Calculated properties

compound, symmetry, theory, remark, result
quaternary Heusler TiFeCoAl, -, DFT-r2SCAN, -, "lattice thermal conductivity κa at room temperature from r2SCAN BTE calculations 71.99 W/m·K; b-axis lattice thermal conductivity at room temperature from the Boltzmann transport equation with r2SCAN 71.99 W/m·K; lattice contribution to the c-axis thermal conductivity at room temperature from Boltzmann transport theory at the r2SCAN level 71.99 W/m·K; Λ50 at room temperature (phonon BTE, r2SCAN) 61.1 nm; isotopically pure average lattice thermal conductivity at room temperature (r2SCAN, BTE) 83.25 W/m·K; four-phonon scattering fraction for heat-carrying modes at room temperature from the Boltzmann transport equation with r2SCAN 6.0 %"
Pb7GeO16, "Immm, No. 71", DFT-r2SCAN, without scattering by electrons, "lattice thermal conductivity κa at room temperature from r2SCAN BTE calculations 5.91 W/m·K; b-axis lattice thermal conductivity at room temperature from the Boltzmann transport equation with r2SCAN 5.79 W/m·K; lattice contribution to the c-axis thermal conductivity at room temperature from Boltzmann transport theory at the r2SCAN level 5.05 W/m·K; isotopically pure average lattice thermal conductivity at room temperature (r2SCAN, BTE) 5.59 W/m·K; lattice thermal conductivity along the most conductive direction at room temperature (BTE, r2SCAN) 5.91 W/m·K"
K2CuP, "Cmcm, No. 63", DFT-r2SCAN, -, "lattice thermal conductivity κa at room temperature from r2SCAN BTE calculations 1.73 W/m·K; b-axis lattice thermal conductivity at room temperature from the Boltzmann transport equation with r2SCAN 1.53 W/m·K; lattice contribution to the c-axis thermal conductivity at room temperature from Boltzmann transport theory at the r2SCAN level 2.01 W/m·K; Λ50 at room temperature (phonon BTE, r2SCAN) 9.7 nm; isotopically pure average lattice thermal conductivity at room temperature (r2SCAN, BTE) 1.77 W/m·K; four-phonon scattering fraction for heat-carrying modes at room temperature from the Boltzmann transport equation with r2SCAN 15.7 %"
chalcopyrite magnesium silicon arsenide, -, r²SCAN+rVV10, -, "lattice thermal conductivity κa at room temperature from r2SCAN BTE calculations 19.71 W/m·K; b-axis lattice thermal conductivity at room temperature from the Boltzmann transport equation with r2SCAN 19.71 W/m·K; lattice contribution to the c-axis thermal conductivity at room temperature from Boltzmann transport theory at the r2SCAN level 19.88 W/m·K; Λ50 at room temperature (phonon BTE, r2SCAN) 217.4 nm; isotopically pure average lattice thermal conductivity at room temperature (r2SCAN, BTE) 19.99 W/m·K; four-phonon scattering fraction for heat-carrying modes at room temperature from the Boltzmann transport equation with r2SCAN 11.0 %"
olivine-type Mg2GeS4, -, r²SCAN+rVV10, -, "lattice thermal conductivity κa at room temperature from r2SCAN BTE calculations 3.41 W/m·K; b-axis lattice thermal conductivity at room temperature from the Boltzmann transport equation with r2SCAN 4.74 W/m·K; lattice contribution to the c-axis thermal conductivity at room temperature from Boltzmann transport theory at the r2SCAN level 6.27 W/m·K; Λ50 at room temperature (phonon BTE, r2SCAN) 48.8 nm; isotopically pure average lattice thermal conductivity at room temperature (r2SCAN, BTE) 4.90 W/m·K; four-phonon scattering fraction for heat-carrying modes at room temperature from the Boltzmann transport equation with r2SCAN 4.9 %"
CuCd2GaTe4, I-42m, r²SCAN+rVV10, -, "lattice thermal conductivity κa at room temperature from r2SCAN BTE calculations 4.57 W/m·K; b-axis lattice thermal conductivity at room temperature from the Boltzmann transport equation with r2SCAN 4.57 W/m·K; lattice contribution to the c-axis thermal conductivity at room temperature from Boltzmann transport theory at the r2SCAN level 3.82 W/m·K; Λ50 at room temperature (phonon BTE, r2SCAN) 95.9 nm; isotopically pure average lattice thermal conductivity at room temperature (r2SCAN, BTE) 4.38 W/m·K; four-phonon scattering fraction for heat-carrying modes at room temperature from the Boltzmann transport equation with r2SCAN 18.5 %"
GaAl2P3, "Cc, No. 9", DFT-r2SCAN, -, "lattice thermal conductivity κa at room temperature from r2SCAN BTE calculations 38.46 W/m·K; b-axis lattice thermal conductivity at room temperature from the Boltzmann transport equation with r2SCAN 35.41 W/m·K; lattice contribution to the c-axis thermal conductivity at room temperature from Boltzmann transport theory at the r2SCAN level 40.04 W/m·K; Λ50 at room temperature (phonon BTE, r2SCAN) 369.4 nm; isotopically pure average lattice thermal conductivity at room temperature (r2SCAN, BTE) 38.73 W/m·K; four-phonon scattering fraction for heat-carrying modes at room temperature from the Boltzmann transport equation with r2SCAN 4.7 %"
Sr2LaSbO6, "P21/c, No. 14", DFT-r2SCAN, -, "lattice thermal conductivity κa at room temperature from r2SCAN BTE calculations 2.26 W/m·K; b-axis lattice thermal conductivity at room temperature from the Boltzmann transport equation with r2SCAN 2.21 W/m·K; lattice contribution to the c-axis thermal conductivity at room temperature from Boltzmann transport theory at the r2SCAN level 2.18 W/m·K; Λ50 at room temperature (phonon BTE, r2SCAN) 23.4 nm; isotopically pure average lattice thermal conductivity at room temperature (r2SCAN, BTE) 2.29 W/m·K; four-phonon scattering fraction for heat-carrying modes at room temperature from the Boltzmann transport equation with r2SCAN 11.6 %"